GaAlO3 in Cm, +1% biaxial strain in the (100) plane
functional: DFT (PBEsol)
electron band mass: 0.31 mₑ

SbVCl₄I₄ in Pmmm
functional: PBE+D3(BJ)
unit-cell parameter a: 3.960 Å
b-axis lattice constant: 8.112 Å
cell length c: 9.410 Å
theoretical density: 4.517 g cm⁻³
average distance from each atom to its closest neighbor: 2.559 Å
shortest I–neighbor distance in the first coordination shell: 2.747 Å

Zn₄Bi₂S in P4/mmm
functional: MACE-MPA-0 (machine-learned potential)
single-crystal elastic constant C11: 74.12 GPa
single-crystal elastic constant C12: 24.77 GPa
single-crystal elastic constant C13: 20.24 GPa
single-crystal elastic constant C33: 96.70 GPa
single-crystal elastic constant C44: 7.48 GPa

SI in Aea2, constrained to the SBr lattice
functional: r2SCAN+D3(BJ)
electron band mass: 0.55 mₑ

Ga3PSb2 in C2221
functional: r2SCAN+rVV10
remark: doubtful: it includes the strain energy of another functional's geometry
energy relative to the I4̄m2 ordering: -27.90 meV per atom

lead-tin yellow type I (Pb₂SnO₄) in P4₂/mbc, under 4 GPa pressure
functional: DFT (PBE)
volume: 17.2 Å³/atom

YSc₂InN₄ in I4/mmm
functional: DFT (PBE)
volume: 12.8 Å³/atom

NbCo2Cu in P3m1
functional: DFT (PBEsol)
N(E) within ~0.2 eV of E_F: 0.919 states/eV per atom
mean magnitude of the group velocity on the Fermi surface: 3.070 10⁵ m/s
spin polarisation in the vicinity of the Fermi level: -48.50 %
largest on-site spin moment: 1.642 μ_B

Hf₂W in Fmmm
functional: SCAN
N(E) within ~0.2 eV of E_F: 1.306 states/eV per atom
mean magnitude of the group velocity on the Fermi surface: 3.644 10⁵ m/s

fcc Mo
functional: DFT (PBEsol)
N(E) within ~0.2 eV of E_F: 1.298 states/eV per atom
mean magnitude of the group velocity on the Fermi surface: 5.376 10⁵ m/s

Li₂TaSbO₆ in R3
functional: PET-OMat-S+D3(BJ) (machine-learned potential)
remark: without LO-TO splitting
highest optical phonon frequency at Γ: 848 1/cm

RuCu in P-6m2
functional: PET-OMat-S (machine-learned potential)
volume: 13.1 Å³/atom